DFT results

- hexagonal InN, -0.75% biaxial strain in the (0001) plane: GGA-PBEsol strain energy 1.494 meV per atom, mean in-plane stress (negative in compression) -1.925 GPa
- rhombohedral Sn$_2$Ag$_2$C$_3$ in R3m, No. 160: GGA-PBEsol average DOS within approximately ±0.2 eV of the Fermi level 0.247 states/eV per atom
- monoclinic Mo$_7$Ta in C2/m, No. 12: EAM (force field) B$_0$ 258 GPa
- tetragonal Mg$_2$GePBr$_3$ in P4/mmm, No. 123: PET-OMAD-S (machine-learned potential) Voigt–Reuss–Hill shear modulus 28.60 GPa, E$_{VRH}$ 72.14 GPa, elastic constant C$_{11}$ 107.9 GPa, elastic constant C$_{12}$ 24.29 GPa, elastic constant C$_{13}$ 21.34 GPa, elastic constant C$_{33}$ 103.7 GPa
- trigonal NbZrHfN$_3$ in P-3m1, No. 164, P-3m1 order with 0% unlike pairs: optB86b-vdW (remark: doubtful: it includes the strain energy of another functional's geometry) total-energy difference E − E(ordered P3m1) 18.59 meV per atom
- monoclinic Cd4SSeTe2 in Pm, #6, pressurized to 1 GPa: GGA-PBEsol lowest optical phonon frequency at Γ (imaginary shown as negative) 20.59 cm-1
- monoclinic NiPdCoFe$_3$ in Cm, No. 8, -1.2% uniaxial strain along [001]: GGA-PBEsol first-shell Ni bond distance (max.) 2.584 Å, avg. transverse strain ε$_T$ 0.408 %
- beta-Sn in I4$_1$/amd, No. 141: GGA-PBEsol average DOS within approximately ±0.2 eV of the Fermi level 0.471 states/eV per atom, mean carrier speed at the Fermi energy 12.84 10⁵ m/s, elastic constant C$_{11}$ 63.73 GPa, elastic constant C$_{12}$ 73.65 GPa, elastic constant C$_{13}$ 33.58 GPa, elastic constant C$_{33}$ 96.40 GPa; vs experimental value: C11 = 72.3 GPa (β-Sn (white), 300 K), C12 = 59.4 GPa (β-Sn (white), 300 K), C13 = 37.4 GPa (β, 301 K), C33 = 87 GPa (tetragonal, single crystal, 298 K, adiabatic)
- cubic BiRb$_3$: SevenNet-l3i5 (machine-learned potential) cell volume per atom 47.9 Å³ per atom
- monoclinic NbO$_2$ in C2/m, No. 12, -4.5% uniaxial strain along [001]: GGA-PBE unit-cell edge length a 13.29 Å, unit-cell parameter b 3.920 Å, cell length c 6.561 Å, calculated density 5.127 g/cc, average nearest-neighbor distance 1.940 Å, shortest O–neighbor distance in the first coordination shell 1.785 Å; vs experimental value: unstrained NbO2 (tetragonal, I41/a): density = 5.9 g/cm³ (theoretical density)
- rhombohedral LuLaO$_3$ in R-3c, No. 167: MACE-MPA-0 (machine-learned potential) cell volume per atom 14.8 Å³ per atom
- TiPbPBr, sheet, on the lattice of ZrPbPBr: GGA-PBEsol work function Φ 4.33 eV
- Sn2S3Te in R-3m: GGA-PBE formation enthalpy -0.38 eV atom⁻¹
- rhombohedral Ni$_4$GeSi$_3$ in R3, No. 146, -1% biaxial strain in the (11-20) plane: GGA-PBEsol strain along the (11-20) plane normal 1.093 %
- Ge2Bi2Te5 in Cm: HSE calculated lowest direct band-gap energy E$_{dir}$ 0.540 eV
- rhombohedral Al$_2$SnGeO$_6$ in R3, No. 146, +2.4% biaxial strain in the (0001) plane, other dimensions held: GGA-PBEsol (remark: doubtful) harmonic average of the effective mass of holes over crystal directions 1.675 m0